Computed values

Within r²SCAN ΔSCF, a metal with a share of the trapped electrons at an O vacancy holding one H (charge -1; with two electrons trapped on metals) in amorphous ternary oxide containing indium and gallium in a mole ratio of 1 to 5 (remark: not checked against measurements; a learned potential made the glass; some sites may ionize in a larger cell; some sites include a lasting rearrangement of the glass; most sites are probably less stable than at charge +1) is found to have a 1σ width of the In 3d core-level shift (CLS) distribution for the 13 sites where that species is In of 0.31 eV.